DFT results

Task: estimate the HSE06 result for a ruthenium-on-boron substitution (RuB) in h-boron nitride in P6_3/mmc (remark: less sure for a partly filled d or f shell; a charge may not be stable; the host's gap may be too narrow).
Answer: (−2/−3) level relative to the valence band maximum 5.42 eV and (−2/−3) level's depth below the conduction band minimum 0.09 eV

Q: What does rev-vdW-DF2 give for N(CH3)2/RhAl(110), Al/Rh-terminated surface (1.01 nm² cell)?
A: The work function at a coverage of 1.0 per nm² is 4.41 eV, the average Bader charge per adsorbate at a coverage of 1.0 nm⁻² is -0.62 e, the work function at a coverage of 2.0 per nm² is 3.99 eV, the average Bader charge per adsorbate at a coverage of 2.0 nm⁻² is -0.64 e, the work function at a coverage of 3.0 per nm² is 3.71 eV and the average Bader charge per adsorbate at a coverage of 3.0 nm⁻² is -0.66 e.

Task: estimate the r2SCAN result for the (20-25) twin boundary of WC-structured TaN.
Answer: distance from the centre of the largest interstitial void to the nearest atomic nucleus 2.19 angstrom

Q: What does r2SCAN-D4//ωB97X-D3(BJ) give for the gas-phase dissociative electron attachment e⁻ + ZnEt(vinyl) → Zn(vinyl) + C2H5⁻ (remark: not checked against measurements)?
A: The thermodynamic energy threshold E_thr at 0 K is 3.10 eV.

Q: What does PBEsol give for the band of the bend of OH bonded to two Al (the 2nd highest in wavenumber of 3 such; 2 modes per cell) at the reacting site after the step O-H* + MoF6 → O-MoF5* + HF on hydroxylated α-Al2O3(0001) with a bridging OH density of 15.3 nm⁻² (1.4 nm² cell) (remark: such values missed their lab check in r2SCAN+rVV10; the product may have lower forms)?
A: The intensity-weighted band center in the harmonic approximation is 824 cm-1.

Q: What does transition-state theory on rev-vdW-DF2//r2SCAN+rVV10 give for the reaction [C2H5O]* + Hf(MeCp)2Me(OMe) → Me* + [C2H5O]Hf(MeCp)2(OMe) (Hf(MeCp)2Me(OMe) = methoxo(methyl)bis(methylcyclopentadienyl)hafnium) at a full inhibitor layer of ethanol (bound by EtOH → C2H5O* + ½ H2; 4.7 per nm²), less one molecule per cell, on bare Cu(111) (1.48 nm² cell, gas at 10 Pa) (remark: not checked against measurements; a higher saddle may lie on the way; an unconfirmed saddle; with estimated vibrations)?
A: The log10(net TOF / s⁻¹) at 150 °C, without competing reactions is -7.7, the log10(net TOF / s⁻¹) at 250 °C, without competing reactions is -6.9 and the log10(net TOF / s⁻¹) at 350 °C, without competing reactions is -6.3.

Task: estimate the ωB97M-V//ωB97X-D3(BJ) result for the gas-phase dissociation HfH3(SH)⁺ (rearranged) → HfH3⁺ + SH (remark: not checked against measurements).
Answer: ΔE_diss(0 K) 2.73 eV

Q: What does optB88-vdW//r2SCAN+rVV10 give for the reaction Ta(NMe2)5 → Ta(NMe2)4* + NMe2* (Ta(NMe2)5 = pentakis(dimethylamido)tantalum) at a full inhibitor layer of acetic acid (bound by AcOH → C2H3O2* + ½ H2; 7.6 per nm²) on clean ruthenium (0001) surface (1.57 nm² cell) (remark: not checked against measurements; a surface atom is drawn up, over an unknown barrier; its electronic state is in doubt; the top may be a constrained point on the way into the layer)?
A: The transition-state level, with the zero of energy at the separated reactants is 4.88 eV and the change in transition-state energy on inhibition, inhibited minus uninhibited, most favourable site on each surface is 6.43 eV.

Q: What does ωB97M-V//ωB97X-D3(BJ) give for the gas-phase dissociation MoO2Cl(OiPr) → MoOCl(OiPr) + O (remark: not checked against measurements)?
A: The bond cleavage energy at 0 K is 6.05 eV.

Q: What does ωB97M-V//ωB97X-D3(BJ) give for the gas-phase ion-pair formation e⁻ + RuCpMe(CO)2 → RuCp(CO)2⁺ + CH3⁻ + e⁻ (remark: not checked against measurements)?
A: The thermodynamic energy threshold E_thr at 0 K is 9.06 eV.

Q: What does r2SCAN+rVV10 give for Mg/Si co-substituted wurtzite AlN with cation-site fractions of 16.7% Mg and 16.7% Si ((0001) film at +1% biaxial strain, one quasi-random Al32Mg8Si8N48 cell)?
A: The density is 3.184 g/cm3, the effective polar optical phonon frequency in the plane normal to c is 636 cm-1 and the effective IR-active phonon frequency for E ∥ c is 594 cm-1.

Task: estimate the r2SCAN+rVV10 result for the reaction Hf-O-H* + Zr(NMe2)4 → Hf-O-Zr(NMe2)3* + HNMe2 (next cycle's ligand exchange; following O-H* + HfCl4 → O-HfCl3* + HCl and then O-HfCl3* + H2O → O-HfCl2(OH)* + HCl and then O-HfCl2(OH)* + H2O → O-HfCl(OH)2* + HCl and then O-HfCl(OH)2* + H2O → O-Hf(OH)3* + HCl; the grafted Hf is bonded to one O and one OH of the surface) on α-cristobalite SiO2(101) with 4.9 single silanols per nm² (1.63 nm² cell).
Answer: R(H-N) in the transition-state geometry, new bond 1.49 angstrom, R(Zr-O) in the transition-state geometry, new bond 2.32 angstrom, transition-state interatomic distance of the O–H bond broken in the reaction 1.08 angstrom, transition-state interatomic distance of the Zr–N bond broken in the reaction 2.20 angstrom and lower bound on the imaginary frequency of the transition state 284 cm-1